O-site vacancy in a low-density amorphous InGaZnO$_{4}$ model (5.24 g/cm³), 168-atom cell, configuration 3, Fermi energy at the conduction band edge, ½O$_{2}$ reference / HISS (remark: a learned potential made the glass; not checked against measurements) / formation energy at the most stable site (charge 0): 2.53 eV